First-principles data

crystal & space group & theory & magnetization M [Bohr magnetons per atom] \\
\hline
Mg3TeO6 & R-3 & r²SCAN & 0.0 \\
KAg$_2$BS$_3$ & P2/c, #13 & r2SCAN+rVV10 & 0.0 \\
Ruddlesden–Popper Sr$_3$Ti$_2$O$_7$ & - & GGA-PBE & 0.0 \\
ThTi$_2$H$_6$ & R3, #146 & r²SCAN & 0.0 \\